DFT results

HSE06 gives the (100) surface of LaRh2P2 in I4/mmm (4.1 Å film) a calculated electronic band gap of 0.00 eV.